Calculated properties

Compound	Case	Method	Remark	C_Q(¹⁷O) [MHz]	ηQ
InGaZnO₄ (amorphous, low density, 5.53 g/cm³)	O atom (bonded to 2 In and 1 Zn; 3.68 Å from the defect) at an O vacancy (charge 0; the missing O was bonded to 2 In and 1 Zn; nearest metals In at 1.6 Å, In at 1.9 Å, Zn at 3.4 Å, Zn at 3.4 Å and Zn at 3.5 Å)	DFT-r2SCAN	such values missed their lab check; a learned potential made the glass	5.45	0.49